Simulation summary

MgHg₂Cd₂Te₅ in I4̄m2 was studied in an independent-particle absorption spectrum (r2SCAN+rVV10, shifted to G0W0's gap), where its calculated absorption onset relative to the band gap equals 0.04 eV, its refractive-index anisotropy at 589 nm equals 0.177 and its refractive index at a wavelength of 589 nm equals 3.19.
lithium gallium sulfide (LiGaS₂) in Pna2₁ (gap: G0W0, wavelength: 589, thickness: 500) was studied in an independent-particle absorption spectrum (r2SCAN, shifted to G0W0's gap), where its calculated absorption onset relative to the band gap equals 0.05 eV, its refractive index at a wavelength of 589 nm equals 2.14 and its refractive-index anisotropy at 589 nm equals 0.017.